DFT results

La2CuGaO6 in R-3 / r2SCAN / volume 11.7 Å^3/atom
Cs₂MgGeTe₂Se₂ in P4̄2₁m, tetragonal / HSE06+D3 / volume 32.7 Å^3/atom
Rh₃Pb₂Sn in P6/mmm, hexagonal / r2SCAN+rVV10 / volume 20.2 Å^3/atom
YBiO4 in P4/nbm / HSE06 / volume 13.0 Å^3/atom